{"formula": "Ca2PtAlO6", "sg": "P21/c", "xc": "r2SCAN meta-GGA", "elastic constant (C46) [GPa]": -7.5}
{"formula": "Ca₂Pt₄Zn₃", "sg": "Cmce", "xc": "r2SCAN meta-GGA", "elastic constant (C44) [GPa]": 48.7, "elastic constant (C55) [GPa]": 63.9, "elastic constant (C66) [GPa]": 23.7}
{"formula": "La₆SnP₄", "sg": "Cmcm", "xc": "r2SCAN+rVV10", "elastic constant (C11) [GPa]": 104, "elastic constant (C12) [GPa]": 54.9, "elastic constant (C13) [GPa]": 40.0, "elastic constant (C22) [GPa]": 93.9, "elastic constant (C23) [GPa]": 44.8, "elastic constant (C33) [GPa]": 104}
{"formula": "Sr₂Ir₃PdGa₄", "sg": "P-4m2", "xc": "r2SCAN meta-GGA", "elastic constant (C11) [GPa]": 162, "elastic constant (C12) [GPa]": 72.9, "elastic constant (C13) [GPa]": 106, "elastic constant (C33) [GPa]": 164, "elastic constant (C44) [GPa]": 41.6, "elastic constant (C66) [GPa]": 34.7}
{"formula": "TlCaP3O9", "sg": "P-6c2", "xc": "r2SCAN meta-GGA", "elastic constant (C11) [GPa]": 75.5, "elastic constant (C12) [GPa]": 34.7, "elastic constant (C13) [GPa]": 39.9, "elastic constant (C33) [GPa]": 76.9, "elastic constant (C44) [GPa]": 19.7}
{"formula": "TaCoRhPd", "sg": "Pmmm", "xc": "r2SCAN meta-GGA", "elastic constant (C44) [GPa]": 139, "elastic constant (C55) [GPa]": 184, "elastic constant (C66) [GPa]": 147}
{"formula": "Ag₂S", "sg": "Cmcm", "xc": "r2SCAN meta-GGA", "elastic constant (C11) [GPa]": 118, "elastic constant (C12) [GPa]": 55.9, "elastic constant (C13) [GPa]": 31.9, "elastic constant (C22) [GPa]": 50.8, "elastic constant (C23) [GPa]": 18.7, "elastic constant (C33) [GPa]": 29.8}
{"formula": "CaAg4F6", "sg": "P1", "xc": "r2SCAN meta-GGA", "elastic constant (C11) [GPa]": 85.4, "elastic constant (C12) [GPa]": 59.4, "elastic constant (C13) [GPa]": 59.1, "elastic constant (C22) [GPa]": 101, "elastic constant (C23) [GPa]": 69.6, "elastic constant (C33) [GPa]": 92.7}
{"formula": "FeCo₃", "sg": "P-1", "xc": "r2SCAN meta-GGA", "elastic constant (C44) [GPa]": 139, "elastic constant (C55) [GPa]": 122, "elastic constant (C66) [GPa]": 130, "elastic constant (C14) [GPa]": -10.4, "elastic constant (C15) [GPa]": 43.1, "elastic constant (C16) [GPa]": 24.8}
{"formula": "Cd₄Te₃S", "sg": "Pmn2₁", "xc": "r2SCAN+rVV10", "elastic constant (C11) [GPa]": 65.8, "elastic constant (C12) [GPa]": 39.7, "elastic constant (C13) [GPa]": 33.2, "elastic constant (C22) [GPa]": 65.6, "elastic constant (C23) [GPa]": 32.9, "elastic constant (C33) [GPa]": 77.8}
{"formula": "La2YCu9", "sg": "R-3m", "xc": "r2SCAN meta-GGA", "elastic constant (C11) [GPa]": 142, "elastic constant (C12) [GPa]": 83.0, "elastic constant (C13) [GPa]": 68.6, "elastic constant (C33) [GPa]": 150, "elastic constant (C44) [GPa]": 34.7, "elastic constant (C14) [GPa]": 0.0}
{"formula": "Ba₃SrY₈Cu₄O₂₀", "sg": "Pm", "xc": "r2SCAN meta-GGA", "elastic constant (C11) [GPa]": 191, "elastic constant (C12) [GPa]": 69.2, "elastic constant (C13) [GPa]": 93.7, "elastic constant (C22) [GPa]": 293, "elastic constant (C23) [GPa]": 79.7, "elastic constant (C33) [GPa]": 243}
{"formula": "ZrF", "sg": "R-3m", "xc": "r2SCAN+rVV10", "elastic constant (C11) [GPa]": 180, "elastic constant (C12) [GPa]": 81.2, "elastic constant (C13) [GPa]": 25.0, "elastic constant (C33) [GPa]": 57.2, "elastic constant (C44) [GPa]": 20.6, "elastic constant (C14) [GPa]": 16.5}
{"formula": "Sc2TiCo5B2", "sg": "P4/mbm", "xc": "r2SCAN meta-GGA", "elastic constant (C11) [GPa]": 330, "elastic constant (C12) [GPa]": 95.1, "elastic constant (C13) [GPa]": 104, "elastic constant (C33) [GPa]": 339, "elastic constant (C44) [GPa]": 128, "elastic constant (C66) [GPa]": 127}
{"formula": "Ti₆AgBi₂", "sg": "P-62m", "xc": "r2SCAN meta-GGA", "elastic constant (C11) [GPa]": 165, "elastic constant (C12) [GPa]": 103, "elastic constant (C13) [GPa]": 76.2, "elastic constant (C33) [GPa]": 123, "elastic constant (C44) [GPa]": 57.1}
{"formula": "Mg2ZnN2", "sg": "C2/m", "xc": "r2SCAN meta-GGA", "elastic constant (C46) [GPa]": -1.0}
{"formula": "Ba₂AuGaN", "sg": "P2₁/m", "xc": "r2SCAN+rVV10", "elastic constant (C11) [GPa]": 53.5, "elastic constant (C12) [GPa]": 42.4, "elastic constant (C13) [GPa]": 21.0, "elastic constant (C22) [GPa]": 68.9, "elastic constant (C23) [GPa]": 30.4, "elastic constant (C33) [GPa]": 42.3}
{"formula": "C₈H₇CoN₃OS₂", "sg": "P-1", "xc": "r2SCAN+rVV10", "elastic constant (C45) [GPa]": -2.5, "elastic constant (C46) [GPa]": -1.1, "elastic constant (C56) [GPa]": -0.3}
{"formula": "CsLi2Cl3", "sg": "Pbcn", "xc": "r2SCAN+rVV10", "elastic constant (C44) [GPa]": 5.7, "elastic constant (C55) [GPa]": 7.6, "elastic constant (C66) [GPa]": 6.4}
{"formula": "HoOsB₄", "sg": "Pbam", "xc": "r2SCAN meta-GGA", "elastic constant (C11) [GPa]": 527, "elastic constant (C12) [GPa]": 115, "elastic constant (C13) [GPa]": 120, "elastic constant (C22) [GPa]": 525, "elastic constant (C23) [GPa]": 121, "elastic constant (C33) [GPa]": 480}
{"formula": "Ta₂VB₄", "sg": "Immm", "xc": "r2SCAN meta-GGA", "elastic constant (C44) [GPa]": 231, "elastic constant (C55) [GPa]": 224, "elastic constant (C66) [GPa]": 247}
{"formula": "CuInHfSeS₂", "sg": "Cmcm", "xc": "r2SCAN meta-GGA", "remark": "elastically unstable", "elastic constant (C44) [GPa]": -3.9, "elastic constant (C55) [GPa]": 31.6, "elastic constant (C66) [GPa]": 16.1}
{"formula": "MgNiSi₃", "sg": "Cmmm", "xc": "r2SCAN meta-GGA", "remark": "elastically unstable", "elastic constant (C44) [GPa]": -3.0, "elastic constant (C55) [GPa]": 28.2, "elastic constant (C66) [GPa]": 69.9}
{"formula": "Zr₃CoN", "sg": "Cmcm", "xc": "r2SCAN meta-GGA", "elastic constant (C44) [GPa]": 64.6, "elastic constant (C55) [GPa]": 106, "elastic constant (C66) [GPa]": 94.7}
{"formula": "MnSc₂TeO₈", "sg": "Cmmm", "xc": "r2SCAN+U", "elastic constant (C44) [GPa]": 73.2, "elastic constant (C55) [GPa]": 149, "elastic constant (C66) [GPa]": 38.1}
{"formula": "high-temperature Tl₃PbBr₅", "xc": "r2SCAN+rVV10", "elastic constant (C16) [GPa]": -0.5}
{"formula": "Sc₂CuZn₂", "sg": "C2/m", "xc": "r2SCAN meta-GGA", "elastic constant (C11) [GPa]": 131, "elastic constant (C12) [GPa]": 67.7, "elastic constant (C13) [GPa]": 64.7, "elastic constant (C22) [GPa]": 99.6, "elastic constant (C23) [GPa]": 79.7, "elastic constant (C33) [GPa]": 134}
{"formula": "MgPt₂B", "sg": "P6₂22", "xc": "r2SCAN meta-GGA", "elastic constant (C11) [GPa]": 188, "elastic constant (C12) [GPa]": 139, "elastic constant (C13) [GPa]": 163, "elastic constant (C33) [GPa]": 213, "elastic constant (C44) [GPa]": 24.8}
{"formula": "CaY₂Cu", "sg": "P4/mmm", "xc": "r2SCAN meta-GGA", "elastic constant (C11) [GPa]": 83.9, "elastic constant (C12) [GPa]": 21.0, "elastic constant (C13) [GPa]": 25.0, "elastic constant (C33) [GPa]": 67.2, "elastic constant (C44) [GPa]": 22.4, "elastic constant (C66) [GPa]": 15.8}
{"formula": "Sr₆Te₅Se", "sg": "C2/m", "xc": "r2SCAN+rVV10", "elastic constant (C46) [GPa]": 10.8}
{"formula": "Ti3Bi", "sg": "P21/m", "xc": "r2SCAN meta-GGA", "elastic constant (C11) [GPa]": 155, "elastic constant (C12) [GPa]": 84.1, "elastic constant (C13) [GPa]": 45.7, "elastic constant (C22) [GPa]": 177, "elastic constant (C23) [GPa]": 59.2, "elastic constant (C33) [GPa]": 203}
{"formula": "Na₃Cd₂SbO₆", "sg": "C2/m", "xc": "r2SCAN meta-GGA", "elastic constant (C11) [GPa]": 200, "elastic constant (C12) [GPa]": 83.4, "elastic constant (C13) [GPa]": 40.8, "elastic constant (C22) [GPa]": 206, "elastic constant (C23) [GPa]": 34.9, "elastic constant (C33) [GPa]": 141}